* AlN (space group P63mc), ordered alloy with Y on 1 of 8 Al sites, wurtzite structure, neutral Al7YN8 cell of symmetry P3m1, in tension along [0001], other stresses relaxed: r²SCAN d(Al–N) of the most stretched bond at tensile strain ε = 12.5% 2.317 Å, d(Al–N) of the most stretched bond at tensile strain ε = 13.8% 2.438 Å, d(Al–N) of the most stretched bond at tensile strain ε = 15% 3.864 Å